DFT results

[DFT (r2SCAN)] cubic NbHf₆N₈ (Fm3̄m): logarithmic average phonon frequency ω_log in r2SCAN = 20.6 meV, clean-limit London penetration depth (r2SCAN) = 55 nm, clean-limit coherence length (r2SCAN) = 33 nm, superconducting gap variation over the Fermi surface (r2SCAN) = 26 %, λ⟨ω²⟩ (r2SCAN) = 1203 meV²